Q: What does r2SCAN meta-GGA give for As₃GaIn₅Sb₃ (space group Cm)?
A: The mixing energy relative to In₅GaAs₆ and In₅GaSb₆ in the Cm structure is 17.40 meV atom⁻¹.